crystal	space group	case	method	remark	result
B$_4$PAs$_2$Sb	Pmm2	-	PBEsol	doubtful	hole mass (harmonic mean over directions) 0.260 m_e
Ga3BN2P2	P-4m2	-	r²SCAN	-	shear modulus (Hill average) 99.01 GPa; Young's modulus (Hill average) 243.3 GPa; elastic constant C11 300.5 GPa; elastic constant C12 41.21 GPa; elastic constant C13 105.0 GPa
GeFBr	Pmn2$_1$	-	rVV10	-	lowest optical phonon at the zone centre (negative if imaginary) 28.00 cm⁻¹
Ga$_2$ZnGeN$_4$	I-4	-	HSE06	without LO-TO splitting	highest zone-center phonon frequency 736 cm-1
Cs$_2$Hg$_2$Br$_2$ICl$_3$	Pm	-	r²SCAN	-	highest zone-centre vibration of the computed cell 244.6 cm⁻¹
Mg2Cl3Br	Pmm2	-	PET-OMat-S+D3(BJ) (machine-learned potential)	-	bulk modulus 15 GPa
Ba$_3$Li$_2$Zn	P4/mmm	-	PBEsol	-	calculated band gap 0.00 eV
Cs$_3$Au$_2$I	Immm	-2% uniaxial deformation along [001]	HSE06	without LO-TO splitting	highest zone-center phonon frequency 71 cm-1
Hf4O	Pm-3m	-	PBEsol	without LO-TO splitting	highest zone-center phonon frequency 467 cm-1
YAg	Cmcm	-	PBEsol	-	lattice constant a 3.681 Å; lattice constant b 10.88 Å; lattice constant c 4.735 Å; density 6.892 g/cm³; mean distance to the nearest neighbour 2.979 Å
Ti$_2$Pt$_2$GeSi	P-4m2	-	r²SCAN	-	formation energy -1.03 eV/atom
GaAl$_2$N$_3$	P-3m1	at 8 GPa	PBEsol	-	volume 8.4 Å³/atom
LaRu$_2$B$_2$	I4/mmm	-	HSE06	doubtful: the cell is unstable against strain in DFT	shear modulus (Hill average) 53.96 GPa; Young's modulus (Hill average) 142.3 GPa; elastic constant C11 306.2 GPa; elastic constant C12 137.4 GPa; elastic constant C13 37.29 GPa; elastic constant C33 201.9 GPa
Cu$_2$SnSb	P-6m2	-	TM	-	density of states within about 0.4 eV of the Fermi level 0.370 states/eV per atom
La$_2$Al$_2$Se$_3$S	Pm	-	HSE06	-	calculated band gap 1.65 eV
HSbS2	C2/m	+0.8% biaxial strain in the (010) plane	HSE06+D3(BJ)	-	volume 19.9 Å³/atom
MgSn$_5$	P-62m	-	optB88-vdW	-	density of states within about 0.2 eV of the Fermi level 0.533 states/eV per atom
ZrPtCoAl	F-43m	-	PET-OMat-S (machine-learned potential)	not the ground state; without LO-TO splitting	highest zone-center phonon frequency 250 cm-1
Ag$_3$InGa$_2$O$_6$	C2/m	-	HSE06	doubtful: it includes the strain energy of another functional's geometry	energy of mixing from AgInO2 and AgGaO2 in the R-3m structure 15.38 meV/atom
Cr4N	Cmmm	at 5 GPa	HSE06	without LO-TO splitting	highest zone-center phonon frequency 634 cm-1
Al2TaC3	P-3m1	-1% biaxial strain in the (10-10) plane	r²SCAN	-	lowest optical phonon at the zone centre (negative if imaginary) 60.49 cm⁻¹
Y$_4$HfZrN$_6$	C2/m	biaxial ε$_∥$ = -1.2%, (001) plane	AM05	-	density of states within about 0.4 eV of the Fermi level 0.187 states/eV per atom
Sc$_3$AsS$_2$Se$_4$	Cm	+0.75% uniaxial deformation along [010]	rVV10	without LO-TO splitting	highest zone-center phonon frequency 303 cm-1
WRu$_2$Ni	I4/mmm	-	OFR2	-	density of states within about 0.2 eV of the Fermi level 1.073 states/eV per atom; mean Fermi velocity 3.916 10⁵ m/s